Calculated properties

1. KFePdF6 in Pmmm: r2SCAN+U largest atomic magnetic moment 4.09 μB, magnetisation μ<sub>0M</sub> 0.00 T, energy of the lowest non-ferromagnetic order relative to the ferromagnetic state -111 meV per magnetic atom
2. orthorhombic lutetium cobalt hydride (LuCoH<sub>4</sub>) in Cmcm, #63: r²SCAN largest atomic magnetic moment 1.28 μB, magnetisation μ<sub>0M</sub> 0.00 T, energy of the lowest non-ferromagnetic order relative to the ferromagnetic state -116 meV per magnetic atom
3. monoclinic Fe<sub>3</sub>O<sub>2</sub>F<sub>5</sub> in Cc, #9: r2SCAN+U largest atomic magnetic moment 3.99 μB, magnetisation μ<sub>0M</sub> 0.00 T, energy of the lowest non-ferromagnetic order relative to the ferromagnetic state -180 meV per magnetic atom
4. triclinic sodium lead palladium fluoride (NaPb<sub>2</sub>PdF<sub>11</sub>) in P1, #1: r²SCAN largest atomic magnetic moment 1.37 μB, magnetisation μ<sub>0M</sub> 0.00 T, energy of the lowest non-ferromagnetic order relative to the ferromagnetic state -21 meV per magnetic atom
5. orthorhombic rubidium copper nickel chloride (Rb<sub>2</sub>CuNiCl<sub>6</sub>) in Cmmm, #65: r2SCAN+rVV10 largest atomic magnetic moment 1.47 μB, magnetisation μ<sub>0M</sub> 0.00 T, energy of the lowest non-ferromagnetic order relative to the ferromagnetic state -47 meV per magnetic atom
6. SrLaRuO4 in I4mm: r²SCAN (remark: the magnetic order is undecided) largest atomic magnetic moment 0.59 μB, magnetisation μ<sub>0M</sub> 0.12 T, spin polarization ratio at the Fermi energy (absolute value) 98 %, energy of the lowest non-ferromagnetic order relative to the ferromagnetic state 1 meV per magnetic atom
7. CdMn2O3 in Cmc21: r2SCAN+U largest atomic magnetic moment 4.01 μB, magnetisation μ<sub>0M</sub> 0.00 T, energy of the lowest non-ferromagnetic order relative to the ferromagnetic state -75 meV per magnetic atom
8. PbCu6O8 in Fm-3m: r²SCAN largest atomic magnetic moment 0.55 μB, magnetisation μ<sub>0M</sub> 0.00 T, energy of the lowest non-ferromagnetic order relative to the ferromagnetic state -83 meV per magnetic atom